Simulation summary

[r²SCAN+rVV10//rev-vdW-DF2] SiH₃OC(CF₃)(CHC(CF₃)(O)) adsorbate on Rh(100) (remark: the same calculation in rev-vdW-DF2 missed its lab check on binding energies; some starts fell apart, so it may be short-lived): Gibbs adsorption energy within the harmonic approximation at 200 °C and 10 Pa = -1.86 eV, Gibbs adsorption energy within the harmonic approximation at 300 °C and 10 Pa = -1.54 eV, Gibbs adsorption energy within the harmonic approximation at 400 °C and 10 Pa = -1.22 eV